Crystal  System  Theory  Remark  Result
Ti-on-Hf substitutional defect near the amorphous HfO2/amorphous SiO2 heterointerface  d = 0.4 Å from interface 2 into a-HfO2, local coordination 7 × O  HSE  one site in one model; the glass itself may hold the carrier; includes a wider rearrangement of the stack; not converged with the cell's size; this method missed its lab check  (-1/-3) charge transition level above the VBM of amorphous HfO2 4.67 eV; conduction band minimum of amorphous HfO2 minus the (-1/-3) charge transition level 0.89 eV; (-1/-3) charge transition level above the VBM of amorphous SiO2 5.14 eV; conduction band minimum of amorphous SiO2 minus the (-1/-3) charge transition level 2.33 eV; (-3/-4) charge transition level above the VBM of amorphous HfO2 5.20 eV; conduction band minimum of amorphous HfO2 minus the (-3/-4) charge transition level 0.35 eV
an O vacancy near the interface of amorphous HfO2 on amorphous Al2O3  3.1 Å into the amorphous Al2O3 from interface 2, at a site bonded to 3 Al  HSE  one site in one model; a metastable level; the defect moves or rebonds away from this site; not converged with the cell's size; a lower structure may be missing; this method missed its lab check  (+2/+1) charge transition level above the VBM of amorphous HfO2 4.30 eV; conduction band minimum of amorphous HfO2 minus the (+2/+1) charge transition level 1.25 eV; (+2/+1) charge transition level above the VBM of amorphous Al2O3 4.18 eV; conduction band minimum of amorphous Al2O3 minus the (+2/+1) charge transition level 1.26 eV